DFT results

- Ir3Si, (101)-oriented film, thickness t ≈ 11 Å: DFT-PBEsol electron work function 5.16 eV